DFT results

| Formula | Case | Functional | Remark | E − E_polar [meV per 5-atom cell] |
|---|---|---|---|---|
| α-In2Se3-type monolayer Al2Se2Te (Se-Al-Te-Al-Se, bottom to top) | in a form with sixfold metals and the middle anion centred (AbCaB), on the polar form's lattice | GGA-PBEsol | not checked against measurements; the gap closes away from the polar form, so it's sensitive to the k-mesh | -71.47 |
| monolayer of GaInSe3 adopting the α-In2Se3 structure, layer sequence Se–In–Se–Ga–Se from top to bottom | the polar form is the one with its fourfold metal below, in a form with sixfold metals and the middle anion centred (AbCaB), on its own relaxed lattice | r2SCAN meta-GGA | not checked against measurements | 529.13 |